DFT results

* NaNbS₃ in R3̄: vdW-DF-cx lowest optical phonon at the zone centre (negative if imaginary) 63.12 cm⁻¹
* LaLuPS in R3m: PET-OMAD-S (machine-learned potential) volume 22.7 Å³ per atom
* Zn₆HfO₈ in Fm3̄m: LDA (remark: doubtful: it includes the strain energy of another functional's geometry) energy of formation -1.90 eV per atom
* wurtzite BP in P63mc, -3.6% uniaxial strain along [0001]: r²SCAN+D3(BJ) static permittivity 8.8 [experiment: unstrained BP (zincblende, F-43m): static permittivity = 11 (300 K)]
* MgTa2O6 in Amm2: PBEsol elastic Debye temperature 236.7 K
* Ru₃CuSi₂ in P4/mmm: PBEsol resistivity times mean free path, ρλ (in the basal plane) 6.067 10⁻¹⁶ Ω m², resistivity times mean free path, ρλ (along c) 17.77 10⁻¹⁶ Ω m², Poisson's ratio (Hill average) 0.306, longitudinal speed of sound in a polycrystal 6.517 km/s, transverse speed of sound in a polycrystal 3.447 km/s, elastic Debye temperature 495.6 K
* TiGeO₄ in P2₁/c: r2SCAN shortest distance from Ti to another atom 1.940 Å
* Hf₂Au₃Li in P4mm: r2SCAN density of states within about 0.2 eV of the Fermi level 0.503 states/eV per atom, Drude plasma energy (mean over directions) 3.095 eV, Drude plasma energy (in the basal plane) 3.469 eV, Drude plasma energy (along c) 2.160 eV, resistivity times mean free path, ρλ (mean over directions) 26.30 10⁻¹⁶ Ω m², resistivity times mean free path, ρλ (in the basal plane) 21.92 10⁻¹⁶ Ω m²